Computed values

Hg3Zn2S5 (I-4m2) by LAK → mean atomic volume 24.4 Å³/atom